DFT results

- bare (110) face of RuAl, C atom (bonded to H and 2 C, and to Ru of the surface; one of 2 alike) of intact adsorbed (2,4-dimethylpentadienyl)(ethylcyclopentadienyl)ruthenium, coverage 1.00 per nm²: PBEsol ΔSCF on r2SCAN+rVV10 geometries (remark: not checked against measurements; partly dissociated, with a bond stretched by over 18%) core-level C 1s binding-energy shift (relative to C bonded to H, 2 C and Ru in gaseous Ru(EtCp)(dmpd), 1.42, 1.43 and 2.20 Å from its heavy neighbours, after adding the adsorbate-free surface's work function) -0.84 eV
- a-SiO₂ functionalized with OH at 4.1 groups/nm², C atom (in a molecule with no bond to the surface; bonded to H, 2 C and Co; one of 5 alike) of intact adsorbed CoCp(CO)2, coverage 0.69 per nm²: HSE06 ΔSCF on r2SCAN+rVV10 geometries (remark: not checked against measurements; one small patch, and a learned potential made the glass; the surface is metastable, as it has a lower form) core-level C 1s binding-energy shift (relative to C bonded to H, 2 C and Co in gaseous CoCp(CO)2) -0.54 eV
- surface-hydroxylated (0001) α-Al₂O₃ (areal density of bridging OH = 15.3 nm⁻²), C atom (bonded to 2 H, O and C; one of 4 alike) of intact adsorbed Hf(OEt)4, coverage 0.73 per nm²: PBEsol ΔSCF on r2SCAN+rVV10 geometries (remark: not checked against measurements) core-level C 1s binding-energy shift (relative to C bonded to 2 H, O and C in gaseous Hf(OEt)4) -0.89 eV
- nitrided 4H-SiC(112̄0)/SiO₂ stack, C atom (bonded to 1 H at 1.08 Å and 3 Si at 1.85 to 1.89 Å; bonded to the added H; 2.2 Å into the 4H-SiC from the interface) at a Si vacancy with added 4 H (charge 0; 1.9 Å into the 4H-SiC from the interface) in a stack: r2SCAN ΔSCF on HSE06 geometries (remark: atoms' shifts narrowly missed their lab check; one small model of the interface) C 1s core-level shift relative to the same atom in the defect-free structure -0.02 eV